formula	space group	case	functional	remark	highest-frequency Γ mode without LO–TO splitting [cm⁻¹]
As1 Mg1 P1 Si1	I2₁2₁2₁, No. 24	-	PET-MAD-S 1.6 (machine-learned potential)	without LO-TO splitting	451
Ni1 Si1 Ti1	C2/m, No. 12	-	SevenNet-0 (machine-learned potential)	without LO-TO splitting	395
Hg1 Lu1 O2 Y1	I4mm, No. 107	at the lattice parameters of YLuAgO₂	MACE-MPA-0 (machine-learned potential)	without LO-TO splitting	456
GeV3C3Sn	Amm2	-	HSE06	without LO-TO splitting	705
Cd4 Pb1 Se1 Te4	I4/mmm, No. 139	at the lattice parameters of PbSn₄SeTe₄	PBEsol	without LO-TO splitting	105
ordered GaAs₀.₈Sb₀.₂	Imm2, No. 44	-	GFN1-xTB (tight binding)	without LO-TO splitting	230
Ba1 Bi1 Ca1 O6 Ta1	Cm, No. 8	at the lattice parameters of BaSrBiTaO₆	PBEsol	without LO-TO splitting	728
Al1 Co2 Fe1	Fm-3m, No. 225	-1.2% [001] uniaxial strain	SevenNet-l3i5 (machine-learned potential)	without LO-TO splitting	279
calcium dioxide (CaO₂)	Cmcm, No. 63	at the lattice parameters of SrO₂	PBEsol	without LO-TO splitting	864
Ga4 Se7 Sr1	C2/c, No. 15	-	r2SCAN	without LO-TO splitting	290
I4 In2 Se1	I4/mmm, No. 139	-	optB88-vdW	without LO-TO splitting	136
MnFe2Pd	I4/mmm	-	r2SCAN	not the ground state; without LO-TO splitting	262